Computed values

Q: What does transition-state theory on r2SCAN+rVV10 give for the reaction O-H* + Hf(OtBu)4 → O-Hf(OtBu)3* + tBuOH (Hf(OtBu)4 = tetrakis(tert-butoxo)hafnium) at a full inhibitor layer of (dimethylamino)trimethylsilane (bound by SiMe3(NMe2) + H* → SiC3H9* + C2H7N; 2.5 per nm²) on amorphous HfO2 with 6.7 OH per nm² (1.19 nm² cell, gas at 10 Pa) (remark: not checked against measurements; a surface atom is drawn up, over an unknown barrier; an unconfirmed saddle; crowded by its periodic images; one patch of a glass that a learned potential made; the top may be a constrained point on the way into the layer; with estimated vibrations)?
A: The log10 of the prefactor of the reaction from the adsorbed state in s⁻¹ (250 °C) is 10.4 and the log10 of the rate constant of the reaction from the adsorbed state in s⁻¹ (250 °C) is -2.9.

Q: What does rev-vdW-DF2//r2SCAN+rVV10 give for the reaction Ru(EtCp)* + H2 → RuH* + EtCpH on amorphous MoO3 with 4.1 OH per nm² (a model of molybdenum's native oxide), carrying the product of O-H* + Ru(EtCp)(dmpd) → O-Ru(EtCp)* + Hdmpd (1.46 nm² surface unit cell) (remark: not checked against measurements; from a constrained structure, not a true saddle; one patch of a glass that a learned potential made; the precursor's own reaction is doubtful)?
A: The activation barrier (from the adsorbed state) is 0.93 eV and the transition-state energy (relative to the separated reactants) is 0.83 eV.

Task: estimate the optB88-vdW//r2SCAN+rVV10 result for the reaction MeSO3H → CH3O3S* + H* (by C-H scission; MeSO3H = methanesulfonic acid) on bare (0001) face of ruthenium (1.01 nm² surface unit cell) (remark: not checked against measurements).
Answer: reaction energy (from the separated reactants to the adsorbed products, with the surface annealed) -1.44 eV

Q: What does r2SCAN+rVV10 give for the reaction Mo(NtBu)2(NMe2)2 → Mo(NtBu)2(NMe2)* + NMe2* (Mo(NtBu)2(NMe2)2 = bis(tert-butylimido)bis(dimethylamido)molybdenum) at a full inhibitor layer of butanethiol (bound by BuSH → C4H9S* + ½ H2; 6.1 per nm²) on bare (110) face of tungsten (1.48 nm² surface unit cell) (remark: not checked against measurements; a surface atom is drawn up, over an unknown barrier; from a constrained structure, not a true saddle)?
A: The transition-state energy (relative to the separated reactants) is 8.51 eV, the activation barrier (from the adsorbed state) is 9.09 eV and the shift of the transition-state energy by the inhibitor (inhibited less uninhibited surface, each at its best site) is 13.95 eV.

Task: estimate the transition-state theory on optB88-vdW//r2SCAN+rVV10 result for bis(2,4-dimethylpentadienyl)ruthenium adsorbed on a full inhibitor layer of aniline (bound by aniline → C6H6N* + ½ H2; 5.4 per nm²) on bare Cu(111) (1.48 nm² cell, gas at 10 Pa) (remark: not checked against measurements; with estimated vibrations).
Answer: log10 of the equilibrium fractional coverage by the intact molecule, ignoring reactions (250 °C) -9.4

Task: estimate the transition-state theory on optB88-vdW//r2SCAN+rVV10 result for GaCl3 adsorbed on a full inhibitor layer of aniline (bound by aniline → C6H6N* + ½ H2; 4.5 per nm²) on bare TiN(100) (1.78 nm² cell, gas at 10 Pa) (remark: not checked against measurements; its electronic state is in doubt; with estimated vibrations).
Answer: log10 of the equilibrium fractional coverage by the intact molecule, ignoring reactions (250 °C) -4.7

Q: What does transition-state theory on HSE06-D3(BJ)//r2SCAN+rVV10 give for the reaction MoO2Cl2 → MoO2Cl* + Cl* at a full inhibitor layer of aniline (bound by aniline + OH* → C6H6N* + H2O; 3.3 per nm²) on hydroxylated hexagonal La2O3(0001), with 10.0 OH per nm² (1.20 nm² cell, gas at 10 Pa) (remark: not checked against measurements; from a constrained structure, not a true saddle; the constraint may raise the top; the slab has a lower form; the surface has many forms, and lower ones may exist; with estimated vibrations)?
A: The log10 of the rate constant of the reaction from the adsorbed state in s⁻¹ (400 °C) is 6.7.

Task: estimate the transition-state theory on ωB97M-V//r2SCAN+rVV10 result for the reaction O-H* + LaCp3 → O-La(C5H5)2* + CpH (LaCp3 = tris(cyclopentadienyl)lanthanum) at a full inhibitor layer of (dimethylamino)trimethylsilane (bound by SiMe3(NMe2) + H* → SiC3H9* + C2H7N; 2.8 per nm²), less one molecule per cell, on non-crystalline SiO₂ with 4.1 surface OH groups per square nanometer (supercell area 1.45 nm², p_gas = 10 Pa) (remark: not checked against measurements; one patch of a glass that a learned potential made; the slab has a lower form; with estimated vibrations).
Answer: log10 of the net rate per site in s⁻¹, ignoring competing reactions (150 °C) 1.9, log10 of the net rate per site in s⁻¹, ignoring competing reactions (250 °C) 1.2 and log10 of the net rate per site in s⁻¹, ignoring competing reactions (350 °C) 0.7